| Formula | Space group | System | Method | Work function Φ [eV] |
|---|---|---|---|---|
| hexagonal DyCuSi(10-10) surface | P6_3/mmc, no. 194 | top layer CuSi, then CuSi | r²SCAN | 4.67 |
| cubic Rh2CuGe(110) surface | Fm-3m, no. 225 | top layer Rh2CuGe, then Rh2CuGe | r²SCAN | 4.85 |